DFT results

With LDA, we obtain for a two-dimensional structure of NbWS4 (space group Cm) (1L) a work function of 6.19 eV.
Calculations on a neutral silicon monovacancy (VSi) (site 1 of 2) in Ge2Si (space group P3m1) (in the germanium-rich limit, using a cell of 24 atoms) with PBEsol (remark: doubtful: it includes the strain energy of another functional's geometry) yield a formation energy of 2.48 eV.
Calculations on the (11-20) surface of rhombohedral Bi (space group R-3m) (9.0 Å film) with PET-OMat-S (machine-learned potential) yield a surface energy of 0.33 J/m2. In the lab, Bi (phase not stated) shows a mean surface energy of 0.55 J/m² (523 K).
With PBE+D3, we obtain for sulfur-site selenium (SeS) in La2Sb2TeS (space group P4/nmm) (1 out of 4) (remark: doubtful: it includes the strain energy of another functional's geometry) a substitution energy of 0.32 eV.
With PBE, we obtain for silver-site indium (InAg) in RuNiAgAl2 (space group I4mm) (1 out of 5) a density of states within about 0.4 eV of the Fermi level of 0.364 states/eV per atom.
With SevenNet-l3i5 (machine-learned potential), we obtain for a CoAl6(100) slab (space group I4/mmm) (4.2 Å thick) a surface energy of 1.34 J/m2.
Calculations on Th4O4SeS3 (space group I4mm) with r²SCAN+D3(BJ) (remark: doubtful: it includes the strain energy of another functional's geometry) yield an energy of mixing from ThOSe and ThOS in the P4/nmm structure of 8.014 meV/atom.
With PET-OMat-S (machine-learned potential), we obtain for a NbMo(110) slab (space group Pm-3m) (13.7 Å thick) a surface energy of 2.53 J/m2.
With PBEsol, we obtain for WSnTe4 (space group Imma) a volume of 31.0 Å³/atom.
Calculations on a SiTiN2(11-20) slab (space group R-3m) (6.9 Å thick) with LDA yield a density of states within about 0.2 eV of the Fermi level of 0.389 states/eV per atom.
Calculations on a two-dimensional structure of MnPSe3 (space group C2/m) (2 layers thick) with r²SCAN+rVV10 (remark: not the ground state) yield an electron affinity of 4.89 eV.
Calculations on neutral lithium in an interstitial position (Li_i) in CuGaAl4O8 (space group F-43m) (28-atom supercell, referenced to the pure elements) with MACE-MPA-0 (machine-learned potential) yield a formation energy of 1.47 eV.
With r2SCAN, we obtain for a neutral yttrium-on-aluminum antisite (YAl) in YAlO3 (space group R32) (40-atom supercell, referenced to the pure elements) (remark: doubtful: it includes the strain energy of another functional's geometry) a formation energy of -1.52 eV.
Calculations on GeSiN2O (space group Cc) with PBE yield a volume of 13.2 Å³/atom.
Calculations on face-centered cubic Au with PW91 (remark: doubtful) yield a density of states within about 0.4 eV of the Fermi level of 0.258 states/eV per atom.
With PBE+D3(BJ), we obtain for a two-dimensional structure of ZrPtSe2Te2 (space group Pm) (1L) (remark: doubtful) an electron affinity of 4.60 eV.